First-principles data

Compound & Space group & System & Theory & Remark & e²qQ/h for ¹¹B [MHz] & Voronoi spin population of the atom [electrons] \\
\hline
h-BN & P63/mmc & O on N's site next to Si on B's site, at the measured lattice, charge -1, spin 1/2, about C1 symmetry, nucleus: B with 3 N at 1.43 to 1.47 Å, 2.87 Å from the atom with the most spin & r2SCAN on HSE06 geometries & this charge is never the stable one & 3.66 & 0.006 \\